Compound; Space group; System; Theory; Remark; Result; experiment
trigonal TaNbS2Se2; #156; -; rVV10; -; formation enthalpy -0.96 eV/atom; -
RuO2; P42/mnm; -; HSE06; -; formation enthalpy -0.98 eV/atom; formation enthalpy -305 kJ/mol (tetragonal, 298 K)
tetragonal BaLiN; #107; -; RPA@r2SCAN; doubtful: it includes the strain energy of another functional's geometry; formation enthalpy 0.02 eV/atom; -
GeSi7; Cm; -; Tersoff (force field); -; lowest zone-centre optic mode frequency (negative when imaginary) 143.0 cm-1; -
Mg4CuGa; I422; +1.5% biaxial strain in the (100) plane; PBEsol; doubtful; strain energy Es 0.964 meV/atom; -
cubic Hf4PdPt3Ge4; #215; -; PBEsol; without LO-TO splitting; highest phonon wavenumber at q = 0 (without LO–TO splitting) 212 cm-1; -
tetragonal Rh5Al; #123; -; HSE06; -; computed band gap 0.00 eV; -
rhombohedral B7P2As3Sb2; #160; -; GAM; -; atomic volume 14.2 Å^3/atom; -